Relaxed structures from a DFT study of In on P's site in InP (F-43m)

They can include metastable forms and reference structures, such as a clean host or a free molecule. Learned potentials proposed many of the starting structures, and made any amorphous part.

A periodic cell (In129P127, charge +1, net moment 3 μB), relaxed in HSE06:
256
Lattice="-11.8044 11.8044 11.8044 11.8044 -11.8044 11.8044 11.8044 11.8044 -11.8044" pbc="T T T"
P 13.279 7.376 -7.378
P 10.309 10.309 -7.386
In 8.841 8.841 -5.901
In 14.75 8.844 -5.897
In 11.764 11.764 -5.89
In 8.844 14.751 -5.897
P 7.378 4.427 -4.429
P 4.427 7.378 -4.429
P 10.328 7.376 -4.429
P 7.376 10.328 -4.429
P 13.275 10.321 -4.423
P 10.321 13.276 -4.423
In 17.705 2.953 -2.951
In 8.853 5.902 -2.957
In 14.756 5.901 -2.951
In 5.902 8.853 -2.957
In 5.9 14.757 -2.951
In 2.952 17.706 -2.951
In 11.799 8.845 -2.946
In 8.845 11.799 -2.946
P 13.281 1.478 -1.477
P 19.179 1.477 -1.475
P 4.426 4.427 -1.489
P 10.348 4.434 -1.495
P 16.231 4.427 -1.476
P 7.38 7.38 -1.48
P 13.282 7.376 -1.475
P 4.434 10.348 -1.495
P 10.327 10.327 -1.474
P 1.478 13.281 -1.477
P 7.376 13.282 -1.475
P 4.426 16.231 -1.476
P 1.476 19.18 -1.475
In 0 0 0
In 17.708 0.012 0.012
In 8.893 2.939 -0.04
In 2.954 2.955 -0.024
In 14.757 2.952 -0.001
In 20.652 2.951 0
In 5.898 5.899 -0.024
In 11.81 5.902 0
In 17.705 5.901 -0.001
In 14.754 8.841 0.012
In 2.939 8.894 -0.041
In 8.853 8.853 0
In 5.902 11.81 0
In 11.799 11.799 0.008
In 2.952 14.757 -0.001
In 8.841 14.754 0.012
In 0.012 17.708 0.012
In 5.901 17.705 -0.001
In 2.951 20.652 0
P 4.413 1.43 1.429
P 1.429 4.413 1.43
P 7.423 4.44 1.43
P 4.44 7.424 1.429
P 13.281 -1.476 1.478
P 19.179 -1.475 1.477
P 10.336 1.471 1.471
P 16.228 1.482 1.481
P 22.129 1.473 1.473
P 13.281 4.427 1.475
P 19.18 4.426 1.475
P 10.332 7.38 1.473
P 16.233 7.372 1.481
P 1.471 10.336 1.471
P 7.38 10.333 1.473
P -1.477 13.281 1.478
P 4.427 13.282 1.475
P 1.481 16.229 1.481
P 7.371 16.234 1.481
P -1.475 19.18 1.477
P 4.426 19.18 1.475
P 1.473 22.129 1.473
In 6.074 2.779 2.778
In 2.778 6.075 2.778
In 8.893 -0.04 2.939
In 11.813 2.946 2.946
In -0.041 8.894 2.939
In 2.946 11.814 2.946
In 17.705 -2.95 2.952
In 2.954 -0.023 2.954
In 14.757 0 2.952
In 20.652 0 2.951
In -0.024 2.955 2.954
In 17.706 2.954 2.953
In 8.876 5.899 2.954
In 14.756 5.9 2.953
In 5.898 8.877 2.954
In 11.81 8.853 2.951
In 8.853 11.81 2.951
In -0.001 14.757 2.952
In 5.899 14.756 2.953
In -2.951 17.706 2.952
In 2.953 17.706 2.953
In 0 20.652 2.951
P 7.378 -4.428 4.427
P 4.426 -1.489 4.426
P 10.348 -1.495 4.434
P 16.231 -1.475 4.426
P 1.429 1.43 4.413
P 7.423 1.43 4.44
P 13.281 1.475 4.427
P 19.18 1.475 4.426
P -1.49 4.427 4.426
In 4.426 4.427 4.426
P 10.342 4.427 4.426
P 16.231 4.427 4.426
P -4.429 7.378 4.427
P 1.429 7.424 4.44
P 7.423 7.424 4.413
P 13.281 7.378 4.426
P -1.495 10.348 4.434
P 4.426 10.343 4.426
P 10.348 10.348 4.419
P 1.475 13.282 4.427
P 7.378 13.282 4.426
P -1.476 16.231 4.426
P 4.426 16.231 4.426
In 8.853 -2.957 5.902
In 14.756 -2.95 5.9
In 5.898 -0.023 5.899
In 11.81 0 5.902
In 17.705 -0.001 5.901
In 8.876 2.955 5.899
In 14.756 2.954 5.899
In -0.024 5.899 5.899
In 11.813 5.907 5.907
In 17.706 5.9 5.899
In -2.957 8.853 5.902
In 2.954 8.877 5.899
In 8.893 8.894 5.914
In 0 11.81 5.902
In 5.907 11.814 5.907
In -2.951 14.757 5.9
In 2.953 14.756 5.899
In -0.001 17.705 5.901
In 5.899 17.706 5.899
In 2.778 2.779 6.075
In 6.074 6.075 6.075
P 13.279 -7.378 7.376
P 4.427 -4.428 7.378
P 10.328 -4.429 7.376
P 7.38 -1.479 7.38
P 13.282 -1.475 7.376
P 4.44 1.43 7.423
P 10.332 1.473 7.38
P 16.233 1.482 7.371
P -4.429 4.427 7.378
P 1.429 4.44 7.423
P 7.423 4.413 7.423
P 13.281 4.426 7.378
P -1.48 7.38 7.38
P 4.413 7.424 7.423
P 10.336 7.382 7.382
P 16.228 7.372 7.371
P -4.429 10.328 7.376
P 1.473 10.333 7.38
P 7.382 10.336 7.382
P -1.475 13.282 7.376
P 4.426 13.282 7.378
P 1.481 16.234 7.371
P 7.371 16.229 7.371
In 8.841 -5.901 8.841
In 14.75 -5.897 8.844
In 11.799 -2.946 8.845
In 14.754 0.012 8.841
In -5.901 8.841 8.841
In -2.946 11.799 8.845
In -5.898 14.751 8.844
In 0.012 14.754 8.841
In 5.902 -2.957 8.853
In 2.939 -0.04 8.893
In 8.853 0 8.853
In -0.041 2.939 8.893
In 5.898 2.955 8.876
In 11.81 2.951 8.853
In -2.957 5.902 8.853
In 2.954 5.899 8.876
In 8.893 5.914 8.893
In 0 8.853 8.853
In 5.914 8.894 8.893
In 11.812 8.859 8.858
In 2.951 11.81 8.853
In 8.858 11.813 8.858
P 10.309 -7.385 10.309
P 7.376 -4.429 10.328
P 13.275 -4.422 10.321
P 4.434 -1.495 10.348
P 10.327 -1.474 10.327
P 1.471 1.471 10.336
P 7.38 1.473 10.333
P -1.495 4.434 10.348
P 4.426 4.427 10.342
P 10.348 4.419 10.348
P -4.429 7.376 10.328
P 1.473 7.38 10.333
P 7.382 7.382 10.336
P -7.386 10.309 10.309
P -1.475 10.327 10.327
P 4.419 10.348 10.348
P 10.33 10.33 10.33
P -4.423 13.276 10.321
In 11.764 -5.89 11.764
In 8.845 -2.946 11.799
In 5.902 0 11.81
In 11.799 0.008 11.799
In 2.946 2.946 11.813
In 8.853 2.951 11.81
In 0 5.902 11.81
In 5.907 5.907 11.813
In -2.946 8.845 11.799
In 2.951 8.853 11.81
In 8.858 8.859 11.812
In -5.891 11.764 11.764
In 0.008 11.799 11.799
P 10.321 -4.422 13.275
P 1.478 -1.476 13.281
P 7.376 -1.475 13.282
P -1.477 1.478 13.281
P 4.427 1.475 13.282
P 1.475 4.427 13.282
P 7.378 4.426 13.282
P -1.475 7.376 13.282
P 4.426 7.378 13.282
P -4.423 10.321 13.275
In 8.844 -5.897 14.75
In 5.9 -2.95 14.756
In 2.952 0 14.757
In 8.841 0.012 14.754
In -0.001 2.952 14.757
In 5.899 2.954 14.756
In -2.951 5.901 14.756
In 2.953 5.9 14.756
In -5.898 8.844 14.75
In 0.012 8.841 14.754
P 4.426 -1.475 16.231
P 1.481 1.482 16.228
P 7.371 1.482 16.233
P -1.476 4.427 16.231
P 4.426 4.427 16.231
P 1.481 7.372 16.233
P 7.371 7.372 16.228
In 2.952 -2.95 17.705
In 0.012 0.012 17.708
In 5.901 0 17.705
In -2.951 2.953 17.705
In 2.953 2.954 17.706
In -0.001 5.901 17.705
In 5.899 5.9 17.706
P 1.476 -1.475 19.18
P -1.475 1.477 19.18
P 4.426 1.475 19.18
In 2.951 0 20.652
In 0 2.951 20.652
P 1.473 1.473 22.129

A periodic cell (In129P127, net moment 2 μB), relaxed in r2SCAN:
256
Lattice="-11.8135 11.8135 11.8135 11.8135 -11.8135 11.8135 11.8135 11.8135 -11.8135" pbc="T T T"
In 11.81 11.813 -11.81
In 11.809 8.858 -8.86
P 13.287 7.385 -7.382
P 10.286 10.292 -7.391
In 11.81 5.907 -5.908
In 8.828 8.83 -5.903
In 14.759 8.863 -5.904
In 11.736 11.745 -5.89
In 8.851 14.761 -5.901
P 7.384 4.428 -4.426
P 4.428 7.378 -4.425
P 10.331 7.379 -4.429
P 7.374 10.329 -4.428
P 13.279 10.33 -4.423
P 4.43 13.291 -4.431
P 10.316 13.28 -4.419
P 7.378 16.244 -4.428
In 8.859 5.905 -2.951
In 14.772 5.909 -2.959
In 2.954 11.817 -2.956
In 5.904 14.768 -2.951
In 2.955 17.719 -2.951
In 5.911 2.952 -2.949
In 2.948 5.908 -2.949
In 5.904 8.855 -2.949
In 11.809 8.853 -2.947
In 8.844 11.806 -2.944
P 1.475 1.477 -1.473
P 7.389 1.475 -1.474
P 4.43 4.43 -1.475
P 10.367 4.437 -1.5
P 16.243 4.43 -1.48
P 7.384 7.383 -1.472
P 13.299 7.383 -1.48
P 4.433 10.344 -1.481
P 10.334 10.336 -1.475
P 1.482 13.288 -1.472
P 7.375 13.292 -1.47
P 4.429 16.244 -1.472
P 1.484 19.196 -1.471
In 17.716 0.003 0.004
In 8.909 2.947 -0.037
In 2.957 2.954 -0.001
In 14.769 2.952 -0.003
In 20.657 2.952 -0.004
In 5.903 5.905 -0.001
In 11.829 5.909 -0.004
In 2.949 8.877 -0.012
In 8.863 8.861 0.003
In 5.905 11.814 0.005
In 11.811 11.811 0.004
In 2.956 14.765 0.006
In 8.842 14.767 0.017
In 0.017 17.721 0.018
In 5.903 17.722 0.006
P 1.403 4.405 1.426
P 7.456 4.453 1.426
P 7.389 -1.477 1.479
P 4.431 1.46 1.468
P 10.349 1.472 1.475
P 16.241 1.479 1.48
P 22.125 1.466 1.466
P 13.295 4.428 1.477
P 19.191 4.432 1.477
P 4.429 7.398 1.47
P 10.36 7.393 1.467
P 1.471 10.337 1.479
P 7.385 10.339 1.476
P 4.429 13.287 1.483
P 1.487 16.24 1.49
P 7.372 16.247 1.489
P -1.476 19.194 1.477
P 1.474 22.148 1.476
In 6.082 2.857 2.835
In 2.774 6.003 2.836
In 5.908 -2.95 2.957
In 2.943 -0.005 2.964
In 8.897 -0.029 2.952
In 14.768 -0.004 2.952
In 20.657 -0.008 2.953
In -0.036 2.933 2.956
In 11.821 2.952 2.954
In 17.718 2.954 2.956
In 8.894 5.927 2.957
In 14.768 5.907 2.955
In -0.038 8.89 2.952
In 5.917 8.864 2.965
In 11.829 8.869 2.952
In 2.951 11.81 2.957
In 8.864 11.816 2.954
In -0.003 14.765 2.954
In 5.903 14.764 2.961
In 2.956 17.723 2.961
P 7.385 -4.427 4.43
P 4.427 -1.477 4.432
P 10.36 -1.495 4.437
P 16.242 -1.482 4.43
P 1.359 1.375 4.418
P 13.295 1.474 4.43
P 19.19 1.474 4.432
P -1.491 4.428 4.432
P 10.35 4.432 4.432
P 16.243 4.43 4.432
P 13.295 7.386 4.431
P 7.499 7.485 4.42
P 4.432 10.337 4.432
P -1.501 10.356 4.437
P 10.387 10.382 4.422
P 1.473 13.287 4.43
P 7.385 13.288 4.432
P -1.478 16.243 4.43
P 4.43 16.244 4.432
P 7.435 1.439 4.451
In 4.432 4.43 4.469
P 1.423 7.421 4.452
In 5.904 -5.903 5.902
In 11.812 -5.907 5.908
In 14.769 -2.958 5.908
In 8.857 -2.949 5.909
In 5.885 0.01 5.914
In 11.823 -0.002 5.91
In 17.716 -0.005 5.907
In 2.761 2.857 5.917
In 8.879 2.965 5.922
In 14.767 2.953 5.907
In -5.909 5.907 5.907
In -0.022 5.895 5.923
In 11.821 5.913 5.912
In 6.095 6.005 5.918
In -2.964 8.862 5.91
In 2.975 8.85 5.916
In 8.936 8.929 5.923
In -5.91 11.819 5.908
In 0.002 11.81 5.909
In 5.913 11.811 5.91
In -2.953 14.767 5.908
In 2.955 14.763 5.902
P 13.289 -7.381 7.387
P 4.431 -4.425 7.379
P 10.334 -4.428 7.383
P 7.379 -1.468 7.38
P 13.295 -1.481 7.386
P 4.392 1.478 7.382
P 10.35 1.472 7.388
P 1.413 4.418 7.43
P 7.445 4.444 7.43
P 13.294 4.429 7.385
P -1.492 7.388 7.389
P 4.467 7.386 7.385
P 10.356 7.394 7.395
P 16.242 7.382 7.382
P -4.436 10.341 7.386
P 1.48 10.329 7.38
P 7.394 10.344 7.391
P -7.383 13.295 7.388
P -1.475 13.289 7.383
P 4.428 13.286 7.379
P 1.485 16.247 7.373
P 7.374 16.241 7.373
In 8.842 -5.903 8.844
In 5.895 2.964 8.834
In 2.965 5.897 8.834
In 0.017 14.764 8.844
In 11.813 -8.859 8.863
In 11.81 -2.951 8.859
In 5.906 -2.948 8.856
In 2.948 -0.01 8.871
In 8.858 0.004 8.858
In -0.047 2.945 8.899
In 11.823 2.951 8.865
In -2.964 5.909 8.865
In 8.906 5.914 8.899
In -5.908 8.856 8.857
In 0.001 8.856 8.858
In 5.91 8.872 8.873
In 11.828 8.867 8.869
In -8.858 11.818 8.864
In -2.951 11.811 8.859
In 2.953 11.809 8.857
In 8.864 11.821 8.866
In 5.901 14.766 8.855
P 10.306 -7.39 10.314
P 7.378 -4.428 10.333
P 13.284 -4.429 10.34
P 4.431 -1.482 10.342
P 10.333 -1.475 10.336
P 1.468 1.473 10.34
P 7.375 1.486 10.321
P 4.429 4.43 10.33
P -4.437 7.386 10.342
P 1.483 7.375 10.321
P 7.391 7.387 10.34
P -7.387 10.329 10.331
P -1.474 10.335 10.336
P 4.428 10.344 10.344
P 10.338 10.338 10.338
P 1.481 13.288 10.333
P 7.373 13.291 10.334
P -1.509 4.436 10.362
P 10.368 4.424 10.362
In 5.904 -5.905 11.811
In 11.764 -5.901 11.777
In 2.957 -2.956 11.816
In 8.85 -2.947 11.81
In 5.907 0.008 11.804
In 11.81 0.002 11.813
In 2.95 2.955 11.805
In 8.857 2.952 11.806
In 0.002 5.908 11.806
In 5.909 5.906 11.805
In -8.86 8.859 11.819
In -2.951 8.858 11.813
In 2.952 8.853 11.804
In 8.862 8.862 11.818
In -5.903 11.795 11.8
In 0.009 11.808 11.81
P 4.431 -4.432 13.293
P 10.324 -4.425 13.288
P 1.486 -1.471 13.288
P 7.377 -1.47 13.287
P -1.478 1.48 13.291
P 4.431 1.482 13.282
P 10.332 1.478 13.288
P 1.476 4.431 13.284
P 7.383 4.429 13.284
P -7.383 7.387 13.297
P -1.473 7.382 13.288
P 4.427 7.378 13.282
P 1.482 10.33 13.287
P 7.373 10.332 13.288
In 8.852 -5.905 14.767
In 5.904 -2.949 14.765
In 2.96 0.007 14.763
In 8.846 0.013 14.764
In 0.001 2.958 14.763
In 5.905 2.958 14.761
In -2.952 5.909 14.767
In 2.954 5.903 14.761
In 8.858 5.902 14.763
In 0.013 8.847 14.764
In 5.899 8.853 14.763
P 7.378 -4.427 16.243
P 4.43 -1.472 16.243
P 1.495 1.496 16.238
P 7.376 1.485 16.245
P -1.476 4.431 16.243
P 4.43 4.43 16.24
P 1.483 7.375 16.245
P 7.365 7.364 16.238
In 2.956 -2.949 17.721
In 0.031 0.031 17.724
In -2.952 2.953 17.719
In 2.96 2.963 17.724
In 5.899 5.897 17.724
P 1.485 -1.469 19.199
P -1.472 1.481 19.198

A periodic cell (In129P127), relaxed in r2SCAN:
256
Lattice="-11.8135 11.8135 11.8135 11.8135 -11.8135 11.8135 11.8135 11.8135 -11.8135" pbc="T T T"
In 11.855 8.869 -8.82
In 8.868 11.82 -8.848
P 7.395 7.385 -7.377
P 13.316 7.377 -7.359
P 10.354 10.349 -7.373
In 5.912 5.91 -5.905
In 11.824 5.899 -5.9
In 17.711 5.895 -5.897
In 8.874 8.865 -5.904
In 5.905 11.809 -5.905
In 8.847 14.765 -5.908
P 7.386 4.432 -4.43
P 4.431 7.383 -4.431
P 10.348 7.383 -4.431
P 7.387 10.335 -4.431
P 4.431 13.29 -4.431
In 5.905 2.958 -2.957
In 8.874 5.901 -2.958
In 14.779 5.895 -2.965
In 5.912 8.856 -2.956
In 11.824 8.867 -2.962
In 2.958 11.808 -2.957
In 8.861 11.815 -2.957
In 5.905 14.771 -2.957
In 2.957 17.723 -2.95
P 7.376 1.479 -1.481
P 4.43 4.436 -1.482
P 10.354 4.417 -1.489
P 16.244 4.413 -1.484
P 7.395 7.381 -1.485
P 13.316 7.389 -1.503
P 4.432 10.33 -1.482
P 10.346 10.344 -1.487
P 1.486 13.287 -1.481
P 7.381 13.292 -1.486
P 4.432 16.244 -1.475
P 1.486 19.199 -1.467
In 0.014 0.006 0.006
In 5.905 0.001 -0.001
In 17.725 -0.007 0.013
In 8.868 2.946 -0.014
In 14.772 2.928 -0.013
In 20.673 2.946 -0.002
In 2.954 2.952 -0.014
In 5.915 5.909 -0.009
In 11.855 5.897 -0.042
In 17.714 5.899 -0.011
In 2.947 8.857 -0.009
In 8.871 8.863 -0.015
In 5.909 11.814 -0.014
In 2.957 14.765 -0.001
In 8.848 14.76 0.006
In 0.016 17.716 0.009
In 5.904 17.714 0.012
P 10.4 7.395 1.414
P 1.489 -1.465 1.492
P 7.375 -1.469 1.484
P 13.283 -1.468 1.498
P 19.211 -1.476 1.493
P -1.473 1.476 1.478
P 4.43 1.483 1.468
P 10.341 1.476 1.473
P 16.244 1.469 1.483
P 1.47 4.421 1.454
P 7.397 4.429 1.458
P 13.303 4.417 1.46
P 19.189 4.421 1.467
P 4.431 7.383 1.463
P 1.465 10.337 1.458
P 7.392 10.345 1.454
P 4.432 13.283 1.468
P 1.487 16.235 1.484
P 7.373 16.23 1.492
P -1.414 19.185 1.538
In 11.828 2.946 2.946
In 5.911 2.96 2.938
In 2.955 5.892 2.924
In 8.953 5.891 2.861
In 14.771 5.901 2.94
In -0.091 8.875 2.861
In 5.907 8.874 2.925
In 11.83 8.863 2.942
In 2.951 11.806 2.939
In 11.804 -2.951 2.967
In 17.729 -2.956 2.961
In 5.9 -2.946 2.962
In 2.958 0.025 2.965
In 8.86 0.007 2.954
In 14.767 0.001 2.966
In 0 2.96 2.951
In 17.718 2.951 2.953
In 8.862 11.807 2.951
In 5.904 14.741 2.965
In 0.002 14.759 2.954
In -2.942 17.717 2.967
In 2.962 17.712 2.962
P 1.326 7.327 4.278
P 7.536 7.439 4.278
P 13.281 -4.433 4.437
P 4.431 -1.461 4.436
P 10.33 -1.469 4.438
P 16.244 -1.483 4.434
P 1.493 1.515 4.444
P 7.387 1.492 4.427
P 13.295 1.479 4.437
P 19.19 1.473 4.432
P -1.498 4.421 4.421
P 10.356 4.428 4.416
P 16.244 4.431 4.427
P 4.46 4.46 4.42
P 13.299 7.381 4.419
P -1.494 10.338 4.416
P 4.401 10.305 4.421
P 10.36 10.345 4.421
P -4.432 13.287 4.437
P 1.475 13.274 4.426
P 7.369 13.25 4.444
P -1.467 16.235 4.438
P 4.432 16.227 4.436
P 7.36 -4.424 4.454
In 6.1 5.982 5.719
In 2.762 8.782 5.721
In 14.764 -2.958 5.908
In 2.965 -2.943 5.917
In 8.852 -2.946 5.913
In 0.013 0.025 5.909
In 5.908 0.021 5.905
In 11.816 0 5.909
In 2.973 3.006 5.923
In 8.878 2.958 5.902
In 14.771 2.957 5.909
In -0.028 5.893 5.905
In 11.823 5.909 5.898
In -2.961 8.857 5.898
In 8.89 8.873 5.905
In -5.908 11.809 5.909
In -0.015 11.809 5.902
In 5.889 11.759 5.923
In 2.954 14.746 5.905
In 8.849 14.741 5.909
In -2.954 14.766 5.909
P 13.289 -7.383 7.382
P 4.431 -4.431 7.382
P 10.328 -4.43 7.382
P 1.484 -1.461 7.382
P 7.378 -1.461 7.383
P 13.289 -1.479 7.383
P -1.483 1.483 7.381
P 4.431 1.499 7.382
P 10.347 1.482 7.384
P -4.434 4.435 7.382
P 13.296 4.436 7.383
P 1.469 4.46 7.41
P 7.397 4.457 7.355
P -7.382 7.383 7.382
P -1.489 7.383 7.382
In 4.432 7.383 7.381
P 10.351 7.383 7.382
P -4.434 10.33 7.383
P 1.465 10.309 7.355
P 7.393 10.305 7.41
P -7.382 13.29 7.382
P -1.485 13.284 7.384
P 4.431 13.267 7.382
P 1.484 16.227 7.383
P 7.378 16.227 7.382
In 5.897 -2.943 8.848
In 5.891 3.005 8.841
In 2.972 11.76 8.841
In 8.852 -5.915 8.852
In 14.764 -5.904 8.857
In 11.802 -2.949 8.856
In 2.954 0.02 8.86
In 8.849 0.024 8.855
In -0.013 2.96 8.862
In 11.829 2.951 8.86
In -2.961 5.909 8.866
In 8.891 5.891 8.859
In -5.908 8.856 8.863
In -0.029 8.875 8.859
In 11.823 8.857 8.866
In -8.856 11.809 8.856
In -2.966 11.815 8.86
In 8.875 11.806 8.862
In 0.013 14.742 8.855
In 5.908 14.746 8.859
In 2.765 5.983 9.049
In 6.098 8.782 9.05
P 10.329 -7.392 10.327
P 7.359 -4.437 10.311
P 13.281 -4.428 10.328
P 4.432 -1.461 10.329
P 10.322 -1.465 10.324
P 1.475 1.493 10.338
P 7.37 1.515 10.321
P -1.493 4.429 10.348
P 10.361 4.42 10.344
P 4.404 4.46 10.345
P -4.437 7.381 10.346
P -7.383 10.335 10.338
P -1.499 10.346 10.344
P 4.459 10.306 10.345
P 10.356 10.337 10.348
P 1.493 13.251 10.321
P 7.387 13.273 10.338
P 7.537 7.325 10.487
P 1.326 7.44 10.487
In 11.804 -5.91 11.798
In 2.962 -2.946 11.803
In 8.82 -2.945 11.772
In 0.002 0.007 11.811
In 5.904 0.024 11.8
In 11.808 0.006 11.799
In 2.951 2.96 11.827
In 8.863 2.959 11.814
In 5.908 5.891 11.842
In -8.856 8.865 11.825
In -2.968 8.863 11.823
In 2.954 8.874 11.842
In 0 11.807 11.814
In -0.09 5.891 11.904
In 8.953 8.875 11.904
P 10.276 -4.442 13.227
P 4.431 -4.431 13.279
P 1.487 -1.469 13.281
P 7.373 -1.464 13.273
P -1.478 1.476 13.292
P 4.432 1.483 13.297
P 10.335 1.476 13.287
P 1.465 4.429 13.307
P 7.393 4.42 13.312
P -7.382 7.383 13.3
P 4.431 7.383 13.303
P -1.537 7.395 13.351
In 8.846 -5.911 14.756
In 5.904 -2.948 14.753
In 2.957 0.001 14.766
In 8.848 0.006 14.759
In -0.006 2.947 14.779
In 5.908 2.952 14.78
In -2.993 5.897 14.807
In 2.947 5.909 14.775
P 7.377 -4.428 16.232
P 4.432 -1.478 16.24
P 1.486 1.479 16.246
P 4.432 4.436 16.247
P -1.492 4.417 16.254
In 5.906 -5.904 17.715
In 2.957 -2.957 17.715
In 0.015 0.001 17.718
In 2.957 2.957 17.722
In -0.012 5.901 17.723
P 1.483 -1.483 19.195
P -1.468 1.469 19.195
In 0.001 2.951 20.67
P 1.481 1.474 22.141
